Simulation summary

ωB97M-V/SMD//B3LYP-D4 predicts that aqueous hydrolysis of the silicon–nitrogen bond by H2O in silicon nitride modeled as the SiF$_{3}$-NHSiH$_{3}$ cluster (2 further explicit waters, in pure water, associative path) (remark: this method missed its lab check; ωB97M-V's Si-N barriers are far below those from measured etch rates) has a Gibbs energy barrier at 25 °C (largest rise from the reactants or any minimum reached first) of 41.0 kJ/mol and a log10 of the Eyring rate per bond in s⁻¹ (25 °C, in pure water) of 5.6.
r2SCAN+rVV10 predicts that the reaction CH3* + H* → CH4(g) (recombinative desorption) at two bonded surface atoms (Ga-CH3 and Sb-H) on otherwise clean GaSb(110) surface (1.58 nm² cell) (remark: this method missed its lab check on barriers) has an activation barrier of 1.34 eV and a reverse barrier (from the adsorbed products) of 1.87 eV.
transition-state theory on RPBE//r2SCAN+rVV10 predicts that the reaction NH2N(CH3)2(g) → NH2* + N(CH3)2* (dissociative adsorption; NH2 goes to the In rest atom and N(CH3)2 to the In adatom) at an adatom and the nearest rest atom (bare In and bare In) on clean InN(0001)-2×2 with In adatoms (1.30 nm² cell) (remark: r2SCAN+rVV10 missed its lab check on barriers; its electronic state is in doubt) has a log10 of the rate of crossing the barrier in s⁻¹ (from the gas at 1 Torr, per free site, 400 °C) of -1.4, a log10 of the rate of crossing the barrier in s⁻¹ (from the gas at 1 Torr, per free site, 550 °C) of -1.0 and a log10 of the rate of crossing the barrier in s⁻¹ (from the gas at 1 Torr, per free site, 700 °C) of -0.6.
B3LYP-D4/C-PCM gives the first intermediate in the aqueous cleavage of the Si-Si bond of Si(OH)3-Si(GeH3)3 (a cluster model of SiGe) by HF2⁻ (3 further explicit waters, etchant at 1 mol/L, associative path; at this point: adduct) a Si-Si distance (bond to the leaving group) of 2.357 Å, a Si-F distance (new bond) of 1.769 Å and an angle between the new bond and the bond to the leaving group of 88 degrees.
r²SCAN gives an O atom (bonded to 4 In; 3.50 Å from the defect) at an O vacancy (charge +2; the missing O was bonded to 3 In and 1 Zn; nearest metals In at 2.0 Å, Zn at 2.2 Å, In at 2.2 Å, In at 2.9 Å and Zn at 3.1 Å) in amorphous indium gallium zinc oxide with an atomic ratio of In:Ga:Zn = 10:1:1 (remark: not checked against measurements; a learned potential made the glass; includes a lasting rearrangement of the glass; without the cell's charged background, about 0.2 eV higher per unit of positive charge; with the core hole its sign may differ) an initial-state O 1s binding-energy shift (relative to its element's mean in the defect-free film) of 0.30 eV and an initial-state O 1s binding-energy shift (relative to the same atom without the defect) of 0.10 eV.
HSE06 gives a Be dopant on a Si site (Be$_\text{Si}$) in β-carborundum (3C polytype, charge 0, spin 1, about C2v symmetry, nucleus: Si with 4 C at 1.87 to 1.90 Å, 1.87 Å from the atom with the most spin, mean of 4 alike) a net spin on the atom (in its Voronoi cell) of 0.004 electrons, a net s spin on the atom (in its PAW sphere) of -0.003 electrons, a net p spin on the atom (in its PAW sphere) of -0.004 electrons and a net d spin on the atom (in its PAW sphere) of 0.008 electrons.
r²SCAN gives Tc on Ge's site in rutile GeO2 (P42/mnm) (net spin 1 μB at charge +2 and 2 μB at charge +1) (remark: such barriers missed their lab check, and real ones can be far lower) a classical capture barrier from the configuration-coordinate curves (electron capture at charge +2) of 1.05 eV, a Marcus capture barrier (electron capture at charge +2) of 1.18 eV, a classical capture barrier from the configuration-coordinate curves (hole capture at charge +1) of 0.14 eV and a Marcus capture barrier (hole capture at charge +1) of 0.14 eV.
PBE0-D3(BJ)/SMD//B3LYP-D4 gives the aqueous cleavage of the In-O bond of [In(OH)3-OSi(OH)3]⁻ (a cluster model of a silicate of In) by H2O2 (keeping its O-O bond) (3 further explicit waters, etchant at 1 mol/L, an alternative to the lowest path found, a path on which the metal first binds the new group) (remark: this method missed its lab check; the metal has fewer neighbors than in many solids, so may react far more easily than its film; the metal may hold too few waters; ωB97M-V's barriers on metals are below measured ones; forms with a further bridge, which can be much lower, were left out) a Gibbs energy barrier at 25 °C (largest rise from the reactants or any minimum reached first) of 34.7 kJ/mol.
r²SCAN predicts that Ag on Nb's site in amorphous Ni60Nb40 (mean over sites) (remark: not checked against measurements; a learned potential made the glass; only 2 sites gave a value) has a substitution energy (against bulk Ag and bulk Nb) of 0.95 eV.
PBE0-D3(BJ)/SMD//B3LYP-D4 gives the aqueous cleavage of the Si-O bond of Si(OH)3-OPO(OH)2 (a cluster model of phosphosilicate glass) by HF with HCl (3 further explicit waters, etchant at 1 mol/L, its parts already together, associative path) (remark: this method missed its lab check) a Gibbs energy barrier at 25 °C (largest rise from the reactants or any minimum reached first) of 46.9 kJ/mol and a log10 of the Eyring rate per bond in s⁻¹ (25 °C, 1 mol/L of preassociated etchant) of 4.6.
LAK + Landauer transport predicts that Mo-for-Si substitution at the (101) twin boundary of MnP-structure NiSi (0.99 solute atoms per nm²) (remark: the same calculation in r2SCAN missed its lab check on pure metals' clean boundaries; a lower structure may exist; may not be converged) has a specific resistance added to the clean boundary's of 0.25 fΩ m², a specific resistance of 2.00 fΩ m², a mean electron reflection probability of 55.3 % and a Landauer conductance per area of 0.2761 ×10¹⁵ S/m².
HSE06 predicts that interstitial H near the interfaces of the HfO$_{2}$/SiO$_{2}$ stack on Si(110) (1.2 Å into the Si from interface 1, the upper (110) face of Si against SiO2, bonded to 1 O at charge +1, bonded to 1 Si at charge -1, Fermi level at the VBM of Si, against H2 molecules) (remark: one site in one model; its depth differs with its charge; not checked against measurements) has a formation energy (charge +1) of 0.05 eV and a formation energy (charge -1) of 2.05 eV.
PBEsol on HSE06 geometries predicts that a W dopant on a Hf site neighboring an Y dopant on a Hf site (W$_\text{Hf}$–Y$_\text{Hf}$) in monoclinic hafnium(IV) oxide (P2$_{1}$/c, monoclinic) (charge -1, spin 1, about C1 symmetry, nucleus: Hf with 7 O at 2.04 to 2.23 Å, 3.4 Å from the atom with the most spin) has a net spin on the atom (in its Voronoi cell) of 0.008 electrons.
ωB97X-D3(BJ) gives the gas-phase reaction of RhF$_{6}$ with CH$_{3}$CH(CH$_{3}$)OH to form Rh(CH$_{3}$CH(CH$_{3}$)O)F$_{5}$ by proton transfer and HF elimination (remark: spin-contaminated) an activation entropy at 298 K and 1 bar (from separated reactants, doublet path) of -139.1 J/(mol K) and a zero-point contribution to the activation enthalpy (from separated reactants, doublet path) of -9.1 kJ/mol.
HSE06 on r2SCAN geometries gives an O atom (bonded to 2 In and 1 Zn; to 3 In and 1 Zn without the defect; 2.21 Å from the defect) at interstitial H (charge -1; as H on metal; nearest metals In at 1.8 Å, In at 2.2 Å, Zn at 2.8 Å, In at 3.2 Å and Ga at 3.4 Å) in amorphous indium gallium zinc oxide with an atomic ratio of In:Ga:Zn = 3:2:1 (remark: such values missed their lab check; a learned potential made the glass; usually not the lowest form at this charge) a quadrupole coupling C_Q of ¹⁷O of 5.63 MHz.
rev-vdW-DF2 + harmonic transition-state theory predicts that migration of the Cl atom deeper into PtSi at its Si-terminated (011) surface (axes b < a < c, 1.3 Cl atoms/nm², from its most stable site on the surface to that 2.37 to 4.73 Å deep) (remark: not checked against measurements; rough, as the saddle is mainly a motion of other atoms; the saddle leads to a state with a displaced host atom) has a log10 of the rate constant in s⁻¹ (200 °C) of -60.3, a log10 of the rate constant in s⁻¹ (300 °C) of -47.7 and a log10 of the rate constant in s⁻¹ (400 °C) of -38.8.
HSE06 gives an N vacancy with added O near the interface of Si3N4 on the polar faces of Al0.25Ga0.75N (3.9 Å into the Al0.25Ga0.75N from interface 1, the metal face, (0001), of Al0.25Ga0.75N against Si3N4) (remark: one site in one model; shallow levels aren't counted) a stable charge across the gap of Al0.25Ga0.75N of 1 e.
optB88-vdW//rev-vdW-DF2 predicts that *Al(CH$_{3}$)Cl$_{2}$ → *Al(CH$_{3}$)Cl + *Cl on the Al/Ru-terminated RuAl(110) facet (remark: the same calculation in rev-vdW-DF2 missed its lab check) has an activation barrier from the adsorbed reactant of 0.15 eV and an energy of the transition state relative to the gas-phase reactant of -1.97 eV.
RPBE ΔSCF on r2SCAN+rVV10 geometries predicts that a surface Ti atom (bonded to H and 5 N; level with the adsorbate-free surface's top heavy atom) beside the adsorbed product of the step H2O → OH* + H* (H2O dissociates at a bond to H) on clean (100) surface of TiN (coverage 0.86 per nm²) (remark: its lab check passed, but had no case like this; its calibration, in a metal, may not carry over; the product may have lower forms) has a core-level Ti 2p3/2 binding energy (from the Fermi level, calibrated to one measured line) of 454.91 eV.
transition-state theory with Eckart tunneling on ωB97M-V//ωB97X-D3(BJ) predicts that SiHBr$_{3}$ + H$_{2}$ → SiH$_{2}$Br$_{2}$ + HBr (gas-phase protonolysis) (remark: this method missed its lab check on rates) has a log10 of the reaction probability per collision (100 °C, high-pressure limit) of -34.6, a log10 of the reaction probability per collision (200 °C, high-pressure limit) of -27.9, a log10 of the reaction probability per collision (300 °C, high-pressure limit) of -23.5 and a log10 of the reaction probability per collision (400 °C, high-pressure limit) of -20.4.
ωB97M-V/SMD//B3LYP-D4 predicts that the aqueous cleavage of the Si-Si bond of SiF$_{3}$-SiH$_{2}$PH$_{2}$ (a cluster model of phosphorus-doped silicon) by HF$_{2}$⁻ (3 further explicit waters, etchant at 1 mol/L, associative path) (remark: this method missed its lab check; in ωB97M-V/SMD it lies below a neighboring minimum, so is no barrier from that side) has a Gibbs energy of the fourth transition state relative to the separated reactants (2 H transfers, 25 °C) of 15.9 kJ/mol.
LAK on r2SCAN geometries predicts that an O atom (bonded to 3 Ga; 3.56 Å from the defect) at an O vacancy holding one H (charge -1; as H on metal; the missing O was bonded to 2 Ga and 1 Zn; nearest metals Zn at 1.7 Å, Ga at 1.7 Å, Ga at 2.1 Å, Zn at 3.4 Å and Ga at 3.5 Å) in gallium zinc oxide (amorphous, 1 Ga per 1 Zn) (remark: such values missed their lab check; a learned potential made the glass; metals trap two of the electrons) has a quadrupole coupling C_Q of ¹⁷O of 4.18 MHz.
HISS gives a Si vacancy near the interface of Al2O3 on Si(001) (4.6 Å into the Si from interface 2, the lower (001) face of Si against Al2O3, at a site bonded to 4 Si, Fermi level at the VBM of Si, against Si) (remark: one site in one model; a nearby site is lower; a lower state of another sort isn't counted; not checked against measurements) a formation energy (charge -1) of 5.18 eV.
r²SCAN gives a (111)-oriented surface of iron monoaluminide (FeAl) (Pm-3m, cubic) (16.4 Å slab, with a stepped cut in a cell of 4.02 × 6.96 Å, for the Fe atom 1.02 Å below the outermost atom) (remark: a lower, probably false magnetic state was set aside) a Bader charge of -2.08 e and a shortest Fe-Al distance of 2.344 Å.
HSE06-D3(BJ)//r2SCAN+rVV10 predicts that the etch step (*Ge)SiF3 + HF(g) + H2O(g) → *GeH + H2O(g) + SiF4(g) (HF breaking the last Si-Ge back bond, with H2O as the proton's relay) on slab of Ge(111) whose top-layer atoms are each capped with one H (1.25 nm² cell) (remark: not checked against measurements; other bonds change too) has a reaction energy (from the separated reactants to the separated products) of -0.87 eV, a reaction energy (from the separated reactants to the adsorbed products, before desorption) of -1.31 eV and a desorption energy of both gaseous products of 0.44 eV.
LC-ωPBE-D3(BJ)/SMD//B3LYP-D4 predicts that the ScCl$_{2}$(H$_{2}$O)-NHSc(OH)$_{2}$(H$_{2}$O) + H$_{2}$O$_{2}$(aq) Sc-N bond-cleavage step without O-O scission, on a cluster model of ScN (3 further explicit waters, etchant at 1 mol/L, a path on which the metal first binds the new group) (remark: this method missed its lab check; includes the metal's uptake of water; the metal may hold too few waters; forms with a further bridge, which can be much lower, were left out) has a Gibbs energy of the reactant complex relative to the separated reactants (25 °C) of -80.8 kJ/mol, a Gibbs energy of the first transition state relative to the separated reactants (Sc-O forms, 25 °C) of -63.2 kJ/mol, a Gibbs energy of the first intermediate relative to the separated reactants (with the bond whole and a new group other than water on the metal, 25 °C) of -93.8 kJ/mol, a Gibbs energy of the second intermediate relative to the separated reactants (with the bond whole and a new group other than water on the metal, 25 °C) of -98.4 kJ/mol and a Gibbs energy of the product complex relative to the separated reactants (25 °C) of -166.4 kJ/mol.
rev-vdW-DF2 predicts that the band of the antisymmetric C-H stretch of CH3 bonded to two Al (the lower in wavenumber of 2 such; one mode per cell) at the reacting site after the step O-SiMe3* + Al2Me6 → O-Al2Me5* + SiMe4 (earlier: SiMe3(NMe2) binds at O-H and loses NMe2 as HNMe2) on α-cristobalite SiO2(101) with 4.9 single silanols per nm² (1.6 nm² cell) (remark: the product may have lower forms) has a mean length of the stretching bonds of 1.104 Å.
PBEsol on HSE06 geometries predicts that a Ca dopant on a Ga site neighboring a Hf dopant on a Ga site (Ca$_\text{Ga}$–Hf$_\text{Ga}$) in beta-gallium sesquioxide (C2/m, monoclinic) (charge +1, spin 1/2, on the Ga site with 6 O at a mean 2.00 Å and the Ga site with 6 O at a mean 2.00 Å, about C1 symmetry, nucleus: O with 3 Ga at 1.84 to 1.97 Å, 2.77 Å from the atom with the most spin) has an isotropic ¹⁷O hyperfine coupling a of -11.9 MHz, an axial ¹⁷O hyperfine coupling b (A∥ = a + 2b) of -18.8 MHz, a quadrupole coupling eQVzz/h of ¹⁷O of 3.13 MHz and a net spin on the atom (in its Voronoi cell) of 0.120 electrons.
harmonic transition-state theory on optB88-vdW//rev-vdW-DF2 predicts that the reaction Rh(cod)(Cp)* + H* → Rh(cod)* + CpH* on Rh(100) (cod: 1,5-cyclooctadiene) (remark: the same calculation in rev-vdW-DF2 missed its lab check on barriers; the path may rise further; only an estimate, as no saddle converged) has a log10 of the forward rate constant in s⁻¹ (200 °C, per site at unit coverages) of 10.1, a log10 of the forward rate constant in s⁻¹ (300 °C, per site at unit coverages) of 10.4, a log10 of the forward rate constant in s⁻¹ (400 °C, per site at unit coverages) of 10.7 and a log10 of the backward rate constant in s⁻¹ (300 °C, per site at unit coverages) of -4.6.
r2SCAN+rVV10//rev-vdW-DF2 predicts that the reaction CH3CH2OH* → CH3CH2O* + H* on Ir(111) precovered with 1.9 (Cp) per nm² (1.61 nm² cell) (remark: not checked against measurements; the layer has a lower arrangement that the search missed) has a reaction energy (each species adsorbed separately) of -0.04 eV.
ωB97M-V//ωB97X-D3(BJ) gives the gas-phase dissociative electron attachment e⁻ + Sn(OH)(iPr-amd) → Sn(iPr-amd) + OH⁻ (iPr-amd: N,N'-diisopropylacetamidinato) (remark: not checked against measurements) a thermochemical threshold energy at 0 K of 2.23 eV.
HSE06 on r2SCAN geometries predicts that an O atom (bonded to 1 Ga and 3 Zn; 3.95 Å from the defect) at interstitial H (charge -1; as H on metal; nearest metals Zn at 1.6 Å, Zn at 1.7 Å, Zn at 2.7 Å, Zn at 2.9 Å and Zn at 3.0 Å) in amorphous Ga-Zn oxide (Ga:Zn = 1:5) (remark: such values missed their lab check; a learned potential made the glass; usually not the lowest form at this charge; includes a lasting rearrangement of the glass) has a quadrupole coupling C_Q of ¹⁷O of -3.49 MHz.